r²SCAN run on YBiHgO₄ (No. 12) finished: energy spacing of the two uppermost valence bands = 0.64 eV
r2SCAN+rVV10 run on Cs2CN2 (Immm) finished: energy spacing of the two uppermost valence bands = 0.39 eV
r²SCAN run on YRhH₆ (No. 166) finished: energy spacing of the two uppermost valence bands = 0.00 eV
r²SCAN run on KNaC2 (Pnma) finished: energy spacing of the two uppermost valence bands = 0.00 eV